DFT results

[DFT (LDA)] Al4AsSb3 (space group No. 156): heat of formation = -0.24 eV/atom